An ordered monolayer of the carboxylic acid C12H25NO2 (R-COOH → RCOO* + ½ H2, R = 11-aminoundecyl) on clean copper (111) surface (3.64 molecules/nm², 1 per cell) was studied in optB88-vdW on rev-vdW-DF2 geometries (remark: not checked against measurements), where its reaction energy per molecule (from the uncoated surface and the gas, negative if favourable) equals -2.01 eV. Within rev-vdW-DF2, an ordered monolayer of the thiol C11H24OS (R-SH → RS* + ½ H2, R = 11-hydroxyundecyl) on bare Ru(0001) (5.29 molecules per nm², 1 per cell) (remark: not checked against measurements) is found to have a reaction energy per molecule (from the uncoated surface and the gas, negative if favourable) of -3.04 eV, a reaction energy per area (from the uncoated surface and the gas, negative if favourable) of -16.1 eV/nm² and a work function of the uncoated surface of 5.35 eV. Within rev-vdW-DF2, an ordered monolayer of the thiol C8H18S (R-SH → RS* + ½ H2, R = octyl) on bare Mo(110) (3.58 molecules per nm², 1 per cell) (remark: not checked against measurements) is found to have a reaction energy per molecule (from the uncoated surface and the gas, negative if favourable) of -3.14 eV, a reaction energy per area (from the uncoated surface and the gas, negative if favourable) of -11.2 eV/nm² and a work function of the uncoated surface of 4.83 eV. Within r²SCAN+rVV10 on rev-vdW-DF2 geometries, an ordered monolayer of the amine C8H19N (R-NH2 → RNH2*, R = octyl) on pristine α-Al₂O₃(0001) (5.11 molecules/nm², 1 per cell) (remark: not checked against measurements) is found to have a reaction energy per molecule (from the uncoated surface and the gas, negative if favourable) of -2.14 eV. An ordered monolayer of the phosphonic acid C6H7O3P (R-PO(OH)2 → RPO3* + H2, R = phenyl) on bare W(110) (3.54 molecules per nm², 1 per cell) was studied in optB88-vdW on rev-vdW-DF2 geometries (remark: not checked against measurements), where its reaction energy per molecule (from the uncoated surface and the gas, negative if favourable) equals -3.85 eV. An ordered monolayer of the carboxylic acid C13H23F3O2 (R-COOH → RCOO* + H*, R = 12,12,12-trifluorododecyl, H* on a surface anion) on clean monoclinic HfO₂(1̄11) (4.58 molecules/nm², 2 per cell) was studied in BEEF-vdW on rev-vdW-DF2 geometries (remark: not checked against measurements), where its reaction energy per molecule (from the uncoated surface and the gas, negative if favourable) equals -1.98 eV. An ordered monolayer of the thiol C10H5F17S (R-SH → RS* + H*, R = 1H,1H,2H,2H-perfluorodecyl, H* on a surface anion) on bare anatase TiO2(101) (3.45 molecules per nm², 2 per cell) was studied in rev-vdW-DF2 (remark: not checked against measurements; protons moved, so the layer isn't quite the equation's product), where its reaction energy per molecule (from the uncoated surface and the gas, negative if favourable) equals -1.41 eV and its reaction energy per area (from the uncoated surface and the gas, negative if favourable) equals -4.9 eV/nm². Within r²SCAN+rVV10 on rev-vdW-DF2 geometries, an ordered monolayer of the amine C18H39N (R-NH2 → RNH2*, R = octadecyl) on clean monoclinic WO₃(001) (1.84 molecules/nm², 1 per cell) (remark: not checked against measurements) is found to have a reaction energy per molecule (from the uncoated surface and the gas, negative if favourable) of -2.96 eV. An ordered monolayer of the alkyne C20H38 (Si-H* + R-C≡CH → Si-CH=CHR*, R = octadecyl) on (100)-oriented silicon (2x1 reconstruction, each dimer atom passivated by one hydrogen atom) (3.38 molecules/nm², 2 per cell) was studied in rev-vdW-DF2 (remark: not checked against measurements), where its reaction energy per molecule (from the uncoated surface and the gas, negative if favourable) equals -3.48 eV and its reaction energy per area (from the uncoated surface and the gas, negative if favourable) equals -11.8 eV/nm². An ordered monolayer of the alkyne C10H18 (R-C≡CH → RCC* + ½ H2, R = octyl) on clean TiN(100) (3.2 molecules/nm², 2 per cell) was studied in BEEF-vdW on rev-vdW-DF2 geometries (remark: not checked against measurements), where its reaction energy per molecule (from the uncoated surface and the gas, negative if favourable) equals -0.76 eV and its work function of the uncoated surface equals 3.15 eV. An ordered monolayer of the sulfonic acid C6H6O3S (R-SO3H → RSO3* + H*, R = phenyl, H* on a surface anion) on clean Cu₂O(111) (3.23 molecules/nm², 1 per cell) was studied in BEEF-vdW on rev-vdW-DF2 geometries (remark: not checked against measurements; a non-stoichiometric surface may be more stable; includes a rearrangement of the surface), where its reaction energy per molecule (from the uncoated surface and the gas, negative if favourable) equals -2.11 eV. Within rev-vdW-DF2, an ordered monolayer of the silanetriol C11H24O3Si (O-H* + R-Si(OH)3 → O-Si(OH)2R* + H2O, R = undec-10-enyl) on hydroxylated α-cristobalite SiO₂(101) with 4.9 OH/nm² as single silanols (4.9 molecules/nm², 2 per cell) (remark: not checked against measurements; the silanes aren't cross-linked) is found to have a reaction energy per molecule (from the uncoated surface and the gas, negative if favourable) of -1.46 eV and a reaction energy per area (from the uncoated surface and the gas, negative if favourable) of -7.2 eV/nm².